Formula; Symmetry; Method; Lattice parameter a [angstrom]; Lattice parameter c [angstrom]
TaW2N3 (tantalum tungsten nitride); P-6m2, hexagonal; DFT-PBE; 2.903; 8.684